DFT results

the gas-phase insertion SiH3N(CH3)2 + SiHCl → CH3N(CH3)SiH2SiH2Cl | PW6B95-D3(BJ)//ωB97X-D3(BJ) | molar reaction enthalpy Δ_rH at T = 298 K -185.8 kJ/mol
hydroxylated monoclinic HfO2(001), with 7.6 bridging OH per nm², one impact of a neutral 25 eV Ar atom, incident along the normal, aimed at a point 0.1 Å from the highest Hf atom, on a line that passes 1.83 Å from O at the top and 1.78 Å from O 0.3 Å below the top, slab at 0 K | r2SCAN molecular dynamics (remark: one trajectory, not a mean) | max. recoil energy (target H atoms) 0.25 eV
O segregant at the N-terminated Ir(111)/TiN(111) coincidence interface, most stable interstitial site that displaces no host atom, one solute atom per 1.02 nm², matched at 16:13 surface cells, rotated by 13.9°, TiN strained by 0.8% and 0.8% | r2SCAN (remark: not checked against measurements; an idealized interface, with no sites tried inside the TiN) | ΔE_seg (bulk Ir substitutional reference, negative = exothermic segregation) -2.24 eV
Ge(100)-(2×1) with the dangling bond of every dimer atom saturated by one H, surface Ge atom (bonded to H and 2 Ge, and to O of the adsorbate; level with the adsorbate-free surface's top heavy atom) beside reacted MoO2Cl2 (inserted into a surface Ge-Ge bond), 0.78 nm⁻² coverage | PBEsol ΔSCF on r2SCAN+rVV10 geometries (remark: its lab check passed, but had no case like this; a 3p hole stands in for the 3d one; other products may be lower) | BE(Ge 3d5/2) relative to E_vac of the surface prior to adsorption (single-line experimental calibration) 34.63 eV | ΔBE(Ge 3d5/2) vs. the substrate peak 0.93 eV
van der Waals heterostructure of monolayer PtS₂ on polar monolayer Al₂Te₃ (α-In₂Se₃ structure), (2×2)/(√3×√3)R30° supercell, polar layer strained to match, polarization pointing away from PtS₂ on its octahedral side | HSE06 on r2SCAN+rVV10 geometries (remark: not checked against measurements) | conduction-band offset (CBO) of PtS₂ with respect to the polar layer 0.326 eV | energy of the PtS₂ conduction band bottom minus the vacuum energy under the polar layer -2.826 eV
Ta substituting for Al at the Σ3 (111)[1-10] symmetric tilt grain boundary in CsCl-type NiAl, one solute atom per 0.57 nm² | r2SCAN (remark: not checked against measurements; the fracture surfaces are metastable) | solute-induced change in the work of separation per solute atom in the Rice-Wang model, lowest-energy site on either fracture surface (negative = embrittling) 0.09 eV | W_sep(segregated) − W_sep(clean), solute at the lowest-energy site on either fracture surface 0.03 J m-2 | free-surface segregation energy ΔE_seg^FS in NiAl, relative to the solute on a substitutional bulk site, for the most stable site on either fracture surface (negative = segregation favored) -0.62 eV
Al(N(CH₃)₂)2Cl → Al(N(CH₃)₂)Cl + N(CH₃)₂ (all species adsorbed, Ni₂Al₃(101̄1), Al termination) | harmonic transition-state theory on optB88-vdW//rev-vdW-DF2 (remark: the same calculation in rev-vdW-DF2 missed its lab check on barriers) | lg(k_fwd/s⁻¹) at 200 °C 3.6 | lg(k_fwd/s⁻¹) at 300 °C 5.3 | lg(k_fwd/s⁻¹) at 400 °C 6.5 | log10 of the reverse reaction rate per site in s⁻¹ at unit coverages and 300 °C 6.8 | log10 of the reaction probability per gas-surface collision at 300 °C 0.0
bare Cu(111), Nb atom (bonded to 5 F, and to Cu of the surface) of intact adsorbed NbF5, coverage 1.14 per nm² | r2SCAN on r2SCAN+rVV10 geometries | ground-state partial charge on Nb from Bader analysis 2.94 e | Bader charge on Nb in the core-hole state, including the charge of the hole 2.57 e | Bader electrons gained by the adsorbate upon core-hole creation (overestimates the charge transfer) 1.17